Relaxed structures from a DFT study of interstitial S at the 90° Shockley partial in Si (Fd-3m)

They can include metastable forms and reference structures, such as a clean host or a free molecule. Learned potentials proposed many of the starting structures, and made any amorphous part.

The defect in the dipole's cell (SSi576), relaxed in r2SCAN:
577
Lattice="18.8433 -18.9121 -0.0004 21.0148 18.9121 -0.0003 0 0 15.3992" pbc="T T T"
Si 16.459 -12.978 0.041
Si 23.081 -12.995 0.043
Si 18.674 -12.198 0.037
Si 25.254 -12.165 0.036
Si 11.935 -9.835 0.026
Si 7.475 -6.652 0.047
Si 9.705 -5.783 0.043
Si 30.733 5.791 0.021
Si 32.954 6.683 0.039
Si 28.496 9.862 0.025
Si 15.165 12.171 0.039
Si 21.753 12.213 0.038
Si 17.338 13.003 0.042
Si 23.968 13 0.045
Si 21.008 -16.151 0.097
Si 16.556 -15.34 0.08
Si 9.695 -3.368 0.065
Si 5.065 -2.746 0.105
Si 35.353 2.784 0.088
Si 8.649 2.897 0.127
Si 4.34 3.566 0.099
Si 17.238 15.357 0.095
Si 23.869 15.36 0.089
Si 19.413 16.168 0.097
Si 31.75 -2.975 0.178
Si 37.931 -0.386 0.181
Si 2.482 0.405 0.188
Si 35.669 0.425 0.249
Si 4.739 -0.39 0.257
Si 9.092 0.62 0.531
Si 31.13 -0.896 1.045
Si 11.361 0.629 1.423
Si 28.846 -0.719 1.594
Si 15.743 -0.394 1.692
Si 24.654 0.405 1.728
Si 26.343 -3.658 1.83
Si 13.147 -3.469 1.822
Si 19.895 -3.541 1.831
Si 28.536 -3.002 1.829
Si 15.448 -2.738 1.819
Si 22.13 -2.737 1.825
Si 22.399 -0.386 1.771
Si 18.005 0.396 1.757
Si 18.288 2.744 1.817
Si 24.976 2.749 1.826
Si 11.778 2.91 1.783
Si 27.28 3.484 1.821
Si 13.993 3.595 1.803
Si 20.524 3.55 1.829
Si 14.055 5.933 1.844
Si 21.935 -9.858 1.919
Si 15.293 -9.834 1.924
Si 28.517 -9.804 1.87
Si 17.525 -9.052 1.915
Si 24.127 -9.062 1.911
Si 30.731 -6.799 1.873
Si 17.557 -6.689 1.875
Si 24.132 -6.726 1.874
Si 26.331 -5.979 1.857
Si 19.789 -5.9 1.869
Si 13.084 -5.849 1.876
Si 20.634 5.91 1.867
Si 27.346 5.865 1.878
Si 29.606 6.629 1.936
Si 16.261 6.702 1.865
Si 22.867 6.701 1.876
Si 9.686 6.794 1.862
Si 16.282 9.046 1.907
Si 29.612 9.034 1.949
Si 22.9 9.064 1.916
Si 11.901 9.799 1.872
Si 25.131 9.849 1.926
Si 18.478 9.854 1.916
Si 17.693 -16.14 2.014
Si 19.891 -15.351 2.013
Si 13.088 -13.011 1.97
Si 19.783 -12.997 1.967
Si 15.317 -12.206 1.96
Si 21.98 -12.208 1.962
Si 10.814 -9.018 1.951
Si 10.826 -6.615 1.956
Si 32.92 -6.02 1.989
Si 6.318 -5.883 1.976
Si 6.244 -3.511 2.016
Si 34.977 -2.766 2.032
Si 8.465 -2.646 2.026
Si 31.954 2.653 2.006
Si 5.439 2.768 2.034
Si 34.174 3.527 2.01
Si 7.568 3.659 2.039
Si 7.507 5.989 1.968
Si 18.44 12.209 1.96
Si 25.107 12.22 1.964
Si 20.637 13.005 1.967
Si 20.531 15.361 2.013
Si 22.728 16.154 2.02
Si 32.863 -3.699 2.076
Si 1.407 -0.398 2.103
Si 39.012 0.412 2.097
Si 34.603 -0.421 2.197
Si 5.807 0.423 2.205
Si 8.087 -0.31 2.389
Si 32.343 0.336 2.537
Si 12.375 -0.302 3.418
Si 27.955 0.304 3.528
Si 25.686 -0.408 3.648
Si 14.669 0.407 3.592
Si 25.39 -2.757 3.748
Si 12.024 -2.643 3.739
Si 19.075 -0.398 3.692
Si 21.327 0.41 3.7
Si 15 2.749 3.72
Si 28.385 2.65 3.745
Si 17.222 3.538 3.745
Si 10.776 3.756 3.734
Si 18.634 -9.842 3.846
Si 25.221 -9.832 3.841
Si 20.848 -9.053 3.839
Si 27.419 -9.061 3.8
Si 14.167 -9.045 3.844
Si 14.196 -6.664 3.805
Si 20.874 -6.695 3.801
Si 27.415 -6.744 3.786
Si 29.637 -6.071 3.79
Si 16.45 -5.9 3.795
Si 23.085 -5.896 3.796
Si 29.625 -3.769 3.761
Si 16.548 -3.537 3.751
Si 23.175 -3.54 3.763
Si 18.809 -2.75 3.752
Si 21.609 2.76 3.752
Si 23.871 3.549 3.755
Si 17.327 5.894 3.785
Si 23.974 5.913 3.796
Si 10.781 6.06 3.775
Si 13 6.734 3.775
Si 19.541 6.699 3.796
Si 26.229 6.679 3.806
Si 13.003 9.053 3.798
Si 19.573 9.058 3.836
Si 26.257 9.06 3.847
Si 15.204 9.816 3.845
Si 21.787 9.852 3.845
Si 21.008 -16.151 3.945
Si 16.557 -15.347 3.932
Si 16.455 -12.987 3.89
Si 23.083 -12.995 3.893
Si 18.67 -12.202 3.886
Si 25.255 -12.164 3.888
Si 11.928 -9.846 3.875
Si 7.474 -6.651 3.895
Si 9.704 -5.782 3.892
Si 9.695 -3.367 3.914
Si 35.362 2.759 3.94
Si 30.724 3.378 3.896
Si 4.341 3.566 3.948
Si 30.713 5.797 3.881
Si 32.945 6.666 3.89
Si 28.495 9.862 3.872
Si 15.177 12.144 3.902
Si 21.754 12.212 3.886
Si 17.342 12.998 3.894
Si 23.969 13 3.894
Si 17.24 15.352 3.946
Si 23.87 15.36 3.936
Si 19.417 16.161 3.947
Si 31.754 -2.894 3.987
Si 5.066 -2.745 3.952
Si 37.946 -0.392 4.03
Si 2.482 0.404 4.033
Si 8.65 2.896 3.976
Si 4.739 -0.39 4.104
Si 35.688 0.401 4.087
Si 9.093 0.619 4.38
Si 31.326 -0.615 4.465
Si 29.046 -0.625 5.331
Si 11.361 0.629 5.273
Si 15.742 -0.394 5.543
Si 22.388 -0.387 5.627
Si 18.003 0.397 5.61
Si 24.639 0.406 5.586
Si 11.778 2.91 5.634
Si 28.52 -9.805 5.721
Si 30.737 -6.801 5.722
Si 17.554 -6.691 5.726
Si 24.158 -6.699 5.723
Si 19.785 -5.901 5.721
Si 26.363 -5.933 5.705
Si 13.083 -5.85 5.725
Si 26.418 -3.595 5.673
Si 13.147 -3.47 5.672
Si 19.888 -3.542 5.686
Si 28.632 -2.911 5.661
Si 15.447 -2.739 5.67
Si 22.119 -2.738 5.683
Si 18.287 2.746 5.668
Si 24.967 2.751 5.678
Si 27.269 3.485 5.678
Si 13.993 3.594 5.654
Si 20.523 3.551 5.681
Si 14.056 5.931 5.695
Si 20.633 5.91 5.717
Si 27.337 5.866 5.729
Si 16.264 6.693 5.718
Si 22.866 6.702 5.726
Si 9.688 6.793 5.713
Si 11.905 9.797 5.722
Si 13.091 -13.013 5.818
Si 19.788 -12.992 5.816
Si 15.318 -12.206 5.809
Si 21.985 -12.199 5.811
Si 15.292 -9.835 5.774
Si 21.945 -9.845 5.768
Si 17.524 -9.053 5.765
Si 10.813 -9.019 5.8
Si 24.14 -9.042 5.761
Si 10.826 -6.615 5.805
Si 32.916 -5.994 5.82
Si 6.316 -5.88 5.823
Si 7.509 5.989 5.819
Si 29.594 6.636 5.794
Si 16.288 9.033 5.762
Si 29.608 9.041 5.798
Si 22.899 9.065 5.766
Si 18.48 9.851 5.767
Si 25.13 9.85 5.775
Si 18.445 12.205 5.81
Si 25.106 12.221 5.813
Si 20.641 13.002 5.818
Si 17.702 -16.14 5.862
Si 19.897 -15.347 5.862
Si 32.852 -3.663 5.888
Si 6.243 -3.509 5.864
Si 34.98 -2.761 5.878
Si 8.465 -2.645 5.874
Si 39.026 0.412 5.943
Si 31.957 2.66 5.857
Si 5.442 2.768 5.882
Si 34.181 3.525 5.85
Si 7.57 3.659 5.889
Si 20.537 15.358 5.861
Si 22.733 16.153 5.869
Si 1.417 -0.399 5.952
Si 34.627 -0.411 6.043
Si 5.81 0.423 6.052
Si 8.088 -0.309 6.237
Si 32.351 0.33 6.267
Si 12.373 -0.302 7.269
Si 28.041 0.314 7.314
Si 14.667 0.407 7.443
Si 19.074 -0.398 7.545
Si 25.746 -0.396 7.47
Si 27.422 -9.053 7.647
Si 20.882 -6.689 7.649
Si 27.422 -6.734 7.632
Si 29.642 -6.061 7.633
Si 16.45 -5.898 7.645
Si 23.096 -5.887 7.643
Si 29.646 -3.758 7.602
Si 16.547 -3.536 7.603
Si 23.196 -3.53 7.606
Si 18.807 -2.749 7.606
Si 25.418 -2.74 7.589
Si 12.023 -2.642 7.588
Si 21.326 0.411 7.556
Si 14.999 2.749 7.571
Si 28.398 2.661 7.593
Si 21.608 2.762 7.604
Si 17.222 3.538 7.598
Si 23.87 3.551 7.609
Si 10.775 3.756 7.585
Si 17.328 5.894 7.641
Si 23.971 5.914 7.648
Si 10.782 6.06 7.626
Si 13.001 6.735 7.625
Si 19.542 6.699 7.648
Si 13.004 9.054 7.648
Si 16.461 -12.983 7.738
Si 23.086 -12.991 7.742
Si 18.675 -12.197 7.734
Si 25.258 -12.159 7.737
Si 11.93 -9.84 7.723
Si 18.639 -9.838 7.694
Si 25.226 -9.826 7.69
Si 14.169 -9.042 7.693
Si 20.854 -9.047 7.688
Si 14.196 -6.662 7.655
Si 7.471 -6.643 7.742
Si 9.704 -5.78 7.74
Si 30.729 3.393 7.737
Si 30.718 5.81 7.728
Si 26.225 6.681 7.658
Si 32.951 6.673 7.737
Si 19.573 9.057 7.687
Si 26.254 9.062 7.697
Si 15.203 9.824 7.687
Si 21.788 9.851 7.697
Si 28.49 9.874 7.718
Si 15.176 12.155 7.734
Si 21.755 12.211 7.737
Si 17.345 12.999 7.74
Si 23.97 12.999 7.745
Si 21.017 -16.149 7.792
Si 16.565 -15.342 7.777
Si 9.694 -3.366 7.763
Si 31.775 -2.898 7.822
Si 5.067 -2.746 7.803
Si 35.37 2.763 7.783
Si 8.649 2.896 7.827
Si 4.347 3.57 7.796
Si 17.247 15.352 7.788
Si 23.871 15.359 7.787
Si 19.423 16.162 7.792
Si 37.965 -0.391 7.874
Si 2.495 0.406 7.879
Si 35.714 0.408 7.929
Si 4.747 -0.39 7.952
Si 31.324 -0.619 8.187
Si 9.09 0.619 8.231
Si 11.359 0.628 9.123
Si 29.075 -0.613 9.16
Si 15.741 -0.393 9.394
Si 24.684 0.407 9.422
Si 26.434 -3.582 9.519
Si 13.146 -3.467 9.522
Si 19.9 -3.538 9.533
Si 28.651 -2.897 9.5
Si 15.445 -2.737 9.52
Si 22.137 -2.733 9.528
Si 22.418 -0.384 9.469
Si 18.002 0.397 9.462
Si 18.287 2.745 9.52
Si 24.978 2.754 9.526
Si 11.778 2.909 9.484
Si 27.279 3.488 9.529
Si 13.992 3.595 9.504
Si 20.523 3.552 9.533
Si 14.056 5.933 9.546
Si 15.298 -9.828 9.622
Si 21.951 -9.84 9.617
Si 28.521 -9.8 9.569
Si 10.814 -9.011 9.647
Si 17.529 -9.048 9.614
Si 24.146 -9.035 9.609
Si 30.74 -6.792 9.568
Si 17.56 -6.685 9.574
Si 24.166 -6.691 9.572
Si 19.793 -5.896 9.569
Si 26.371 -5.921 9.552
Si 13.084 -5.846 9.574
Si 20.633 5.911 9.57
Si 27.34 5.871 9.577
Si 16.261 6.704 9.569
Si 22.866 6.702 9.579
Si 29.59 6.666 9.629
Si 9.688 6.797 9.562
Si 16.282 9.049 9.612
Si 22.899 9.065 9.618
Si 29.605 9.061 9.64
Si 11.905 9.805 9.57
Si 25.131 9.85 9.628
Si 18.479 9.852 9.617
Si 17.715 -16.134 9.704
Si 19.907 -15.341 9.708
Si 13.099 -13.002 9.665
Si 19.794 -12.986 9.664
Si 15.326 -12.198 9.656
Si 21.991 -12.193 9.66
Si 10.826 -6.609 9.653
Si 32.924 -5.998 9.661
Si 6.316 -5.88 9.677
Si 32.876 -3.673 9.718
Si 6.243 -3.51 9.716
Si 34.996 -2.758 9.72
Si 8.464 -2.646 9.726
Si 31.971 2.67 9.675
Si 5.44 2.77 9.734
Si 34.192 3.537 9.69
Si 7.569 3.66 9.74
Si 7.509 5.991 9.668
Si 18.443 12.206 9.659
Si 25.106 12.221 9.665
Si 20.64 13.002 9.668
Si 20.536 15.358 9.711
Si 22.733 16.153 9.719
Si 1.432 -0.397 9.796
Si 39.051 0.42 9.781
Si 34.647 -0.405 9.869
Si 5.806 0.423 9.906
Si 32.366 0.324 9.979
Si 8.085 -0.309 10.09
Si 12.373 -0.302 11.119
Si 28.077 0.312 11.177
Si 25.769 -0.388 11.325
Si 14.666 0.407 11.293
Si 29.66 -3.745 11.446
Si 16.55 -3.533 11.449
Si 25.432 -2.732 11.438
Si 12.023 -2.643 11.439
Si 19.084 -0.397 11.39
Si 21.341 0.41 11.398
Si 14.999 2.749 11.421
Si 28.411 2.667 11.444
Si 17.221 3.54 11.447
Si 10.775 3.757 11.435
Si 18.645 -9.831 11.543
Si 25.228 -9.823 11.539
Si 14.175 -9.032 11.541
Si 20.859 -9.042 11.536
Si 27.424 -9.048 11.496
Si 14.199 -6.655 11.503
Si 20.888 -6.684 11.498
Si 27.427 -6.727 11.481
Si 29.646 -6.051 11.48
Si 16.454 -5.894 11.493
Si 23.102 -5.882 11.491
Si 23.208 -3.525 11.455
Si 18.811 -2.747 11.451
Si 21.613 2.761 11.453
Si 23.876 3.547 11.458
Si 30.731 3.465 11.523
Si 17.326 5.896 11.488
Si 23.976 5.911 11.499
Si 10.782 6.062 11.474
Si 13.001 6.739 11.475
Si 19.541 6.7 11.498
Si 26.23 6.678 11.51
Si 13.003 9.059 11.497
Si 19.572 9.059 11.538
Si 26.257 9.06 11.548
Si 15.198 9.84 11.543
Si 21.787 9.853 11.548
Si 21.011 -16.148 11.646
Si 16.585 -15.33 11.619
Si 16.47 -12.97 11.586
Si 23.085 -12.99 11.593
Si 18.683 -12.19 11.582
Si 25.258 -12.157 11.587
Si 11.935 -9.827 11.57
Si 7.473 -6.648 11.596
Si 9.704 -5.781 11.592
Si 9.694 -3.367 11.615
Si 31.801 -2.896 11.638
Si 35.396 2.785 11.618
Si 4.343 3.57 11.649
Si 30.717 5.857 11.555
Si 32.961 6.693 11.581
Si 28.494 9.868 11.574
Si 15.165 12.176 11.596
Si 21.753 12.213 11.589
Si 17.343 12.998 11.59
Si 23.968 13.001 11.596
Si 17.246 15.35 11.636
Si 23.869 15.36 11.639
Si 19.422 16.163 11.642
Si 5.065 -2.745 11.655
Si 37.991 -0.385 11.705
Si 2.483 0.406 11.738
Si 35.759 0.428 11.741
Si 8.649 2.897 11.677
Si 4.739 -0.39 11.808
Si 31.344 -0.62 11.89
Si 9.091 0.619 12.081
Si 29.113 -0.594 13.045
Si 11.359 0.629 12.973
Si 15.744 -0.394 13.241
Si 22.419 -0.385 13.317
Si 18.006 0.396 13.307
Si 24.685 0.4 13.275
Si 11.777 2.91 13.334
Si 28.521 -9.799 13.418
Si 30.735 -6.784 13.42
Si 17.565 -6.676 13.423
Si 24.167 -6.689 13.421
Si 19.796 -5.892 13.417
Si 26.375 -5.916 13.401
Si 13.085 -5.848 13.425
Si 26.449 -3.572 13.369
Si 13.148 -3.469 13.372
Si 19.9 -3.535 13.379
Si 28.674 -2.887 13.351
Si 15.448 -2.738 13.369
Si 22.134 -2.733 13.372
Si 32.586 0.519 13.429
Si 18.288 2.745 13.367
Si 24.982 2.748 13.377
Si 32.048 2.849 13.403
Si 27.283 3.48 13.382
Si 13.992 3.596 13.353
Si 20.525 3.551 13.38
Si 14.055 5.933 13.395
Si 20.634 5.91 13.418
Si 27.348 5.863 13.428
Si 16.26 6.703 13.417
Si 22.868 6.701 13.427
Si 9.688 6.797 13.41
Si 11.905 9.81 13.42
Si 19.789 -12.988 13.516
Si 13.13 -12.939 13.516
Si 15.351 -12.164 13.506
Si 21.987 -12.195 13.511
Si 15.311 -9.804 13.472
Si 21.949 -9.84 13.467
Si 10.816 -9.016 13.501
Si 17.539 -9.034 13.463
Si 24.145 -9.034 13.459
Si 10.827 -6.613 13.505
Si 32.908 -5.957 13.527
Si 6.317 -5.882 13.528
Si 34.261 3.624 13.521
Si 7.51 5.991 13.517
Si 29.603 6.642 13.496
Si 16.282 9.047 13.459
Si 29.61 9.043 13.497
Si 22.9 9.064 13.467
Si 25.131 9.849 13.477
Si 18.478 9.855 13.468
Si 18.44 12.209 13.511
Si 25.106 12.22 13.515
Si 20.637 13.006 13.519
Si 17.698 -16.135 13.563
Si 19.896 -15.345 13.563
Si 32.845 -3.612 13.59
Si 6.243 -3.511 13.567
Si 34.992 -2.761 13.568
Si 8.464 -2.646 13.576
Si 5.44 2.769 13.584
Si 7.569 3.66 13.589
Si 20.531 15.363 13.564
Si 22.729 16.155 13.571
Si 1.409 -0.397 13.657
Si 34.734 -0.401 13.685
Si 39.016 0.416 13.65
Si 5.807 0.423 13.756
Si 8.086 -0.309 13.94
S 31.071 0.545 14.923
Si 12.375 -0.303 14.968
Si 28.024 0.288 15.034
Si 14.668 0.407 15.141
Si 19.082 -0.397 15.238
Si 25.735 -0.408 15.195
Si 21.336 0.409 15.244
Si 27.415 -9.064 15.345
Si 20.879 -6.691 15.347
Si 27.407 -6.747 15.332
Si 29.625 -6.076 15.336
Si 16.454 -5.895 15.344
Si 23.092 -5.893 15.341
Si 29.606 -3.776 15.32
Si 16.551 -3.534 15.3
Si 23.191 -3.537 15.3
Si 25.411 -2.753 15.286
Si 18.812 -2.748 15.3
Si 12.024 -2.643 15.288
Si 15 2.749 15.269
Si 28.412 2.651 15.296
Si 21.612 2.76 15.301
Si 17.222 3.539 15.295
Si 23.875 3.547 15.305
Si 10.775 3.758 15.284
Si 17.327 5.895 15.336
Si 23.976 5.911 15.346
Si 10.781 6.062 15.324
Si 13 6.739 15.324
Si 19.541 6.7 15.347
Si 13.001 9.059 15.346
Si 18.638 -9.837 15.394
Si 25.219 -9.834 15.389
Si 14.174 -9.036 15.394
Si 20.852 -9.049 15.387
Si 14.199 -6.658 15.355
Si 30.774 3.354 15.395
Si 26.232 6.676 15.357
Si 19.572 9.058 15.387
Si 26.258 9.058 15.397
Si 15.197 9.836 15.386
Si 21.787 9.852 15.396
